DFT results

At the HISS level, V_O with 2 N substituting for 2 adjacent O, near the amorphous SiO2/amorphous InGaZnO4 interface (0.8 Å into the amorphous InGaZnO4 from interface 1) (remark: one site in one model; a metastable level in HSE06; involves a charge at which two N have bonded as N2 or its anion; includes a wider rearrangement of the stack; an unsure charge correction; the same calculation in HSE06 missed its lab check) shows an Et − Ev (+6/+5), a-InGaZnO4 of 2.64 eV, an Et − Ev (+4/+3), a-InGaZnO4 of 3.47 eV and an Et − Ev (+3/+2), a-InGaZnO4 of 2.52 eV. According to HISS, interstitial H near the interface of SiO2 on Si0.5Ge0.5(001) strained to Si (0.4 Å into the amorphous SiO2 from interface 2, bonded to 1 Si at charge +1, bonded to 1 Si at charge -1, Fermi level at the VBM of Si0.5Ge0.5, against H2 molecules) (remark: one site in one model; its rebonding leaves an atom further out short of a bond; not checked against measurements) has a defect formation energy in charge state 0 of 1.38 eV. At the HSE06 ΔSCF on r2SCAN+rVV10 geometries level, a Cl atom (bonded to Nb; Cl-Nb 2.44 Å) of intact adsorbed NbCl5 on bare α-Al2O3(0001) (coverage 0.73 per nm²) (remark: not checked against measurements; at best metastable, as a reacted form is lower; less sure, as electrons probably drifted into a level that the hole pulls down) shows a Cl 2p3/2 binding energy shift with respect to the mean Cl bonded to Nb in the free NbCl5 molecule (5 atoms) of -2.98 eV. At the r2SCAN level, interstitial N diffusion in titanium diboride in P6/mmm (at the highest saddle for diffusion within the (001) plane, N next to 1 B) shows a q_Bader(N) of -1.76 e and a N Bader volume of 8.5 Å3. According to HSE06 ΔSCF, a Si atom (bonded to 4 O at 1.61 to 1.62 Å; 3.6 Å from the defect's centre; 3.3 Å into the amorphous SiO2 from the other interface) at interstitial C (charge 0; 4.7 Å into the amorphous SiO2 from the interface) in a stack of SiO2/4H-SiC(11-20) interface (remark: atoms' shifts narrowly missed their lab check; one small model of the interface; the frozen core made Si's shifts 12% too large in test molecules) has a XPS binding-energy shift of Si 2p from the same atom's defect-free value of 0.07 eV. According to r2SCAN, an O atom (bonded to 4 In; 3.00 Å from the defect) at interstitial H (charge -1; as H on metal; nearest metals Ga at 1.5 Å, In at 2.5 Å, Ga at 2.6 Å, Ga at 3.1 Å and In at 3.4 Å) in amorphous InGaO_x (In/Ga = 2/1) (remark: not checked against measurements; a learned potential made the glass; usually not the lowest form at this charge; includes a lasting rearrangement of the glass; without the cell's charged background, about 0.2 eV higher per unit of positive charge; with the core hole its sign may differ) has an O 1s XPS binding energy shift (initial-state approximation) referenced to the mean of all O sites in the defect-free film of 0.00 eV and an initial-state O 1s core-level binding energy shift relative to the same atom in the defect-free structure of 0.15 eV. At the RPBE at r2SCAN's lattice level, P on Si's site next to vanadium (V, which isn't a vacancy) on Si's site in 4H-SiC in P63mc (4H polytype, charge 0, C1 symmetry) shows a mean P–C distance (defect P to 3 C neighbours) of 1.808 Å. According to HSE06 on r2SCAN geometries, an O atom (bonded to 4 In; 3.26 Å from the defect) at an O vacancy (charge 0; the missing O was bonded to 3 In and 1 Zn; nearest metals In at 1.9 Å, In at 2.2 Å, Zn at 2.5 Å, In at 2.6 Å and Ga at 3.2 Å) in amorphous In-Ga-Zn oxide (In:Ga:Zn = 4:1:1) (remark: such values missed their lab check; a learned potential made the glass) has an oxygen-17 quadrupolar coupling C_Q of 2.45 MHz.